Crystal, Symmetry, System, Theory, Remark, Result
Cu2ZnTiS2Se2, Aem2, -, PET-OMat-S (machine-learned potential), -, volume 20.9 Å^3/atom
PdPt2AsTe, P21/m, -, HSE, doubtful: it includes the strain energy of another functional's geometry, ΔHf -0.36 eV atom⁻¹
Fe3Ir2Pt4Ni3, P2/m, -, HSE, -, magnetic moment 1.37 μ_B/atom
Pb4Zn2Se5Te, P3m1, -, WC, -, calculated Eg^dir 0.924 eV
UV2, Fd-3m, +1.5% uniaxial strain along [001], r2SCAN+SOC, -, density of states within about 0.2 eV of the Fermi energy 1.795 states/eV per atom; energy difference ΔE with respect to the unstrained lattice 1.950 meV/atom; applied uniaxial stress (σ > 0 for tension) 2.518 GPa
Lu6Se5, C2/m, +0.8% biaxial strain in the (001) plane, SOGGA, -, density of states within about 0.4 eV of the Fermi energy 0.557 states/eV per atom
C12H10I2CdN2O4, P-1, -, HSE06+D3, -, calculated E_gap 2.57 eV
NbMoW2Ru4Co8, I4mm, pressurized to 2.5 GPa, GGA-PBEsol, -, volume 12.1 Å^3/atom